Simulation summary

Crystal  Space group  System  Functional  Remark  Result
hydroxylated α-Al2O3(0001), with 15.3 bridging OH per nm²  -  C atom (in C3H7AlO; bonded to 3 H and C; one of 2 alike) of the adsorbed product of the step O-H* + O-AlMe(OiPr)* → (O)2Al(OiPr)* + CH4 (earlier: AlMe2(OiPr) monomer binds at O-H and loses Me as CH4), coverage 0.73 per nm²  HSE06 ΔSCF on r2SCAN+rVV10 geometries  not checked against measurements; the product may have lower forms  C 1s binding energy shift relative to C bonded to 3 H and C in gas-phase AlMe2(OiPr) -1.66 eV
alpha-GaN  -  substitutional As impurity at the N site next to a substitutional Ca impurity at the Ga site, global-minimum configuration found for each charge state  DD-r2SCAN  its two charges lie on unlike sites or axes; not checked against measurements  ε(+/0) − Ev 0.81 eV; pressure coefficient of ε(+1/0) − EV 5 meV/GPa; shift per unit pressure of the (+1/0) trap depth measured from the conduction band edge, EC − ET 33 meV/GPa
Ir thermal ALD (CpIr(C2H4)2/purge/H2O/purge) on Ir(100)  -  doses: 10 Pa for 2 s then 100 Pa for 10 s, with 5 s purges  a mean-field microkinetic model on r2SCAN+rVV10//rev-vdW-DF2 (worse than guessing on published processes)  this model missed its lab check; the model has no sink for the precursor's carbon, so any that stays limits growth; no sign that the precursor is stable  maximum ALD window temperature in a 50–400 °C scan 400 °C
wurtzite AlN  P63mc  Ga on Al's site next to Ti on Al's site, charge 0, spin 1/2, about C1 symmetry, nucleus: Ti with 4 N at 1.96 to 2.05 Å, part of the defect and with the most spin  r2SCAN on HSE06 geometries  transition-metal guests' couplings missed their lab check; the orbital term is left out, and may be large; in a test radical the isotropic part was over 25% off the all-electron value  axial component of the ⁴⁷Ti hyperfine tensor, (A∥ − a_iso)/2 13.7 MHz
zircon-type ZrSiO4  -  O-site vacancy, total spin moment of 1 μB in the -1 charge state and 0 μB in the -2 charge state, with a metastable structure in the -1 charge state  DD-r2SCAN  the spin is unsure; a lower electronic state was found; such barriers missed their lab check, and real ones can be far lower  classical e⁻ capture barrier (CCD curve crossing, q_initial = -1) 0.00 eV; Marcus barrier for electron capture in charge state -1 0.00 eV
amorphous SiCN:H with a hydrogen content of 21 at.% (simulation cell Si46N32C26H28)  -  reaction Si-H + HCl → Si-Cl + H2 of one molecule with one Si-H bond, one 1.5 Å bond taken as typical, bond lengths at the attacked Si: 1.50 Å to H and 1.78, 1.82, 1.97 Å to C, outgoing H attached to 1 Si  r2SCAN on r2SCAN+rVV10 geometries  not checked against measurements; the glass is a bond-switching model; this glass's gap and easiest reactions may be those of defects  reactant complex energy with respect to the isolated molecule and the empty glass -0.23 eV
uncovered (111) face of copper  -  band of the C-C stretch of CH bonded to two C and Cu (mixed with the C-C stretch of CH bonded to two C; the lower in wavenumber of 2 such; one mode per cell) at the reacting site after the step RuCp2 → Ru(C5H5)* + C5H5*, cell area 0.9 nm²  PBEsol  not checked against measurements; the product may have lower forms  IR band intensity per simulation cell (electric field along the surface normal) 0.1 km/mol
the aqueous cleavage of the Si-H bond of SiH(SiH3)2-H (a cluster model of silicon) by HF  -  4 further explicit waters, etchant at 1 mol/L, associative path  DLPNO-CCSD(T)/CBS//B3LYP-D4 plus ωB97M-V/SMD solvation  this method missed its lab check  Gibbs free energy of association of the separated reactants into the reactant complex at 25 °C 34.3 kJ/mol; Gibbs free energy change for forming the intermediate adduct from the separated reactants at 25 °C 92.3 kJ/mol; ΔG(TS2) vs. separated reactants (Si-H breaks, 2 H transfers, 25 °C) 101.5 kJ/mol; Gibbs energy ΔG of the post-reactive complex relative to the reactants at infinite separation (25 °C) -24.2 kJ/mol
(001) face of monoclinic HfO2, reconstructed while bare and then modified by O-to-S exchange at 0.9 per nm²  -  recoil ejection of Hf from the surface, kick along the outward normal to the Hf atom, which has 5 Hf-O and 1 Hf-S bonds to the surface and lies 0.88 Å below the highest atom, 1.06 nm² cell at 0 K, one trajectory after a recoil of 15.38 eV, the departing fragment being the kicked atoms with any ligands that hung on them, less any that have broken away  r2SCAN molecular dynamics  may be off, as the trajectory didn't conserve energy well  E⊥ of the departing fragment at 14.25 fs 13.68 eV; E⊥ of the departing fragment at 26.31 fs 11.75 eV; E⊥ of the departing fragment at 42.06 fs 9.76 eV; E⊥ of the departing fragment at 59.28 fs 8.18 eV; E⊥ of the departing fragment at 74.28 fs 6.00 eV; E⊥ of the departing fragment at 100.18 fs 3.06 eV
the reaction PF2* → PF* + F* on Si-terminated Mo5Si3(110)  -  -  optB88-vdW//rev-vdW-DF2  not checked against measurements  reaction energy with each species adsorbed separately -0.08 eV
Ni_i in amorphous TiSi2O6  -  for q = 0, averaged over cells with only the lowest-energy site of each counted  DD-PBE0 on r2SCAN geometries  not checked against measurements; a learned potential made the glass; an electronic state is unsure  E_sol vs. isolated Ni atom -1.24 eV
hydroxylated (101) face of α-cristobalite SiO2 with 4.9 OH nm⁻² present as single silanols  -  band of the Mo-O stretch of O bonded to Mo (the lower in wavenumber of 2 such; one mode per cell) at the reacting site after the step O-SiMe3* + MoO2Cl2 → O-MoO2Cl* + SiMe3Cl (earlier: SiMe3(NMe2) binds at O-H and loses NMe2 as HNMe2), cell area 1.6 nm²  r2SCAN+rVV10  not checked against measurements; the product may have lower forms  IR band intensity per simulation cell (electric field along the surface normal) 32 km/mol